Relaxed structures from a DFT study of C on O's site next to Y on Al's site in Al2O3 (R-3c)

They can include metastable forms, forms that only their symmetry keeps from distorting, and reference structures, such as a clean host or a free molecule. Many lattices were held, and may come from another functional. Learned potentials proposed many of the starting structures, and made any amorphous part.

A supercell with the defect (75 Al, 1 C, 113 O and 1 Y atoms, charge +1, net moment 1 μB), relaxed in HSE06:
190
Lattice="4.7596 10.9917 -4.3321 7.1393 -9.6178 -4.3321 -11.8989 -1.374 -4.3321" pbc="T T T"
Al 0.006 -0.006 -11.083
Al -0.001 -2.742 -10.587
Al -2.39 1.372 -10.588
Al 2.398 1.361 -10.614
O -3.103 -2.863 -9.751
O -0.732 -1.247 -9.758
O 4.022 -1.24 -9.752
O -3.309 -0.012 -9.77
O 6.208 0.01 -9.753
O 4.025 1.269 -9.752
O 1.709 2.856 -9.769
O -3.091 -5.374 -9.726
O -0.911 -4.115 -9.737
O 1.641 -2.85 -9.745
O 1.443 0.019 -9.748
O -0.757 1.302 -9.703
O -3.103 2.855 -9.718
O -0.938 4.077 -9.669
O -3.108 5.384 -9.749
Al -4.787 2.721 -8.954
Al 0.126 2.745 -9
Al -4.737 -5.47 -8.87
Al 0.015 -5.489 -8.903
Al -2.39 -1.388 -8.927
Al 2.372 -1.367 -8.908
Al 7.139 -1.346 -8.906
Al 4.746 2.752 -8.902
Al -2.385 6.884 -8.903
Al -4.793 -0.047 -8.467
Al -4.759 -8.222 -8.4
Al -2.373 -4.127 -8.419
Al 2.394 -4.119 -8.428
Al -0.01 -0.003 -8.433
Al 4.748 0.014 -8.431
Al 9.538 0.001 -8.414
Al 2.388 4.132 -8.411
Al -2.454 4.178 -8.419
Al -4.765 8.243 -8.432
O -4.09 1.435 -7.662
O -3.849 -9.61 -7.577
O -6.412 -8.354 -7.569
O -1.651 -8.356 -7.593
O 0.7 -6.738 -7.578
O -1.459 -5.488 -7.573
O 3.349 -5.522 -7.618
O -4.025 -4.243 -7.566
O 0.745 -4.235 -7.583
O 5.521 -4.098 -7.58
O -1.646 -2.654 -7.581
O -6.422 -2.646 -7.584
O 3.104 -2.623 -7.577
O 7.893 -2.602 -7.57
O -3.849 -1.414 -7.613
O 0.913 -1.364 -7.586
O 10.448 -1.368 -7.567
O 5.688 -1.338 -7.58
O -1.665 -0.158 -7.62
O -6.423 -0.13 -7.597
O 3.09 -0.099 -7.593
O 7.876 -0.092 -7.599
O 0.657 1.534 -7.609
O 5.472 1.491 -7.591
O 10.253 1.5 -7.581
O -6.235 2.733 -7.607
O 3.279 2.749 -7.581
O 8.066 2.756 -7.59
O -4.11 4.05 -7.637
O 0.664 3.974 -7.59
O 5.474 4.011 -7.583
O -6.411 5.616 -7.578
O -1.663 5.611 -7.564
O 3.107 5.593 -7.571
O -3.837 6.883 -7.59
O 0.926 6.863 -7.575
O -6.403 8.134 -7.576
O -1.653 8.133 -7.584
O -4.049 9.727 -7.586
O -4.025 -6.762 -7.529
O -6.21 -5.503 -7.542
O -1.867 2.884 -7.075
Al -2.525 1.144 -6.771
Al -7.147 1.354 -6.751
Al 7.128 1.378 -6.764
Al -7.148 -6.877 -6.735
Al -2.357 -6.866 -6.74
Al 2.326 -6.826 -6.715
Al -4.779 -2.765 -6.744
Al 0.013 -2.755 -6.741
Al 4.761 -2.689 -6.731
Al 9.538 -2.737 -6.728
Al 2.362 1.377 -6.739
Al -4.767 5.525 -6.734
Al 0.006 5.511 -6.724
Al 4.762 5.49 -6.737
Al -2.401 9.611 -6.745
Al 2.33 -9.609 -6.256
Al -0.013 -5.488 -6.256
Al -2.388 -1.467 -6.265
Al -7.152 -1.381 -6.273
Al 2.38 -1.379 -6.268
Al 7.147 -1.371 -6.258
Al -4.812 2.744 -6.349
Al 4.743 2.744 -6.265
Al -2.368 6.909 -6.263
Al 7.133 6.867 -6.262
Al -4.761 -5.508 -6.228
Al 4.818 -5.443 -6.219
Al -9.48 2.779 -6.248
Al 0.002 2.75 -6.191
Al 2.4 6.864 -6.247
C -2.786 2.928 -5.846
O 4.037 -9.702 -5.463
O 3.864 -6.879 -5.469
O -3.197 0.015 -5.492
O -0.84 1.281 -5.493
O 6.394 2.623 -5.455
O 1.632 -8.119 -5.383
O 6.405 -8.124 -5.447
O -0.921 -6.861 -5.411
O -3.115 -5.626 -5.386
O 1.658 -5.6 -5.421
O -5.494 -4.028 -5.402
O -0.729 -4.022 -5.409
O 4.041 -4.002 -5.409
O -3.313 -2.785 -5.409
O 1.464 -2.758 -5.426
O -8.064 -2.749 -5.422
O 6.226 -2.732 -5.392
O -10.241 -1.486 -5.414
O -5.511 -1.52 -5.428
O -0.728 -1.522 -5.428
O 4.026 -1.484 -5.421
O -7.871 0.111 -5.433
O 1.667 0.11 -5.434
O 6.398 0.107 -5.43
O -10.417 1.391 -5.399
O -5.683 1.371 -5.447
O 3.828 1.374 -5.421
O -7.85 2.642 -5.413
O 1.657 2.64 -5.409
O -5.466 4.228 -5.422
O 4.034 4.232 -5.415
O -0.605 4.317 -5.372
O 1.505 5.519 -5.404
O 6.214 5.488 -5.434
O -3.304 5.589 -5.403
O -0.709 6.795 -5.424
O 4.047 6.758 -5.412
O 6.416 8.35 -5.414
O 1.659 8.361 -5.412
O 3.849 9.602 -5.373
O 6.448 -5.573 -5.337
Al 4.765 -8.238 -4.57
Al -2.377 -4.138 -4.558
Al 2.388 -4.118 -4.572
Al 0.05 -0.066 -4.589
Al -9.511 0 -4.58
Al -4.835 -0.042 -4.593
Al 4.743 -0.005 -4.583
Al 2.402 4.131 -4.561
Al 4.77 8.236 -4.56
Al -2.265 4.334 -4.546
Al 2.364 -6.877 -4.086
Al -4.758 -2.761 -4.088
Al 0.007 -2.768 -4.088
Al 4.771 -2.759 -4.083
Al -7.145 1.38 -4.096
Al 2.382 1.377 -4.09
Al 0.071 5.543 -4.069
Al 4.767 5.506 -4.096
Y -2.355 1.455 -3.883
O 3.114 -5.401 -3.255
O 0.931 -4.135 -3.254
O -4.031 -1.254 -3.259
O 0.799 -1.3 -3.27
O -6.287 -0.044 -3.279
O 3.299 -0.004 -3.257
O -1.644 -2.898 -3.24
O 3.123 -2.88 -3.248
O -1.324 -0.216 -3.208
O -4.314 1.264 -3.235
O 0.723 1.268 -3.249
O 3.114 2.86 -3.25
O -1.451 3.164 -3.171
O 0.993 4.169 -3.218
O 3.141 5.401 -3.235
Al -2.382 -1.436 -2.38
Al 2.404 -1.392 -2.414
Al 0.105 2.8 -2.355
Al 0.025 -0.037 -1.914
